1. MgHgS2 in P-4m2: DFT (PBEsol) (remark: doubtful) average high-frequency dielectric constant 6.444, directionally averaged lattice thermal conductivity κL at 300 K 2.820 W/m·K, phonon thermal conductivity perpendicular to the c-axis at 300 K 3.377 W/m·K, lattice contribution to the c-axis thermal conductivity at 300 K 1.707 W/m·K, average lattice thermal conductivity of the isotopically pure crystal at 300 K 2.853 W/m·K, long-wavelength refractive index n∞ averaged over polarisation directions 2.538
2. rubidium silver bromide Rb3AgBr4 in Pm-3m: DFT (PBE) average high-frequency dielectric constant 3.172, long-wavelength refractive index n∞ averaged over polarisation directions 1.781, birefringence Δn (ne − no) 0.000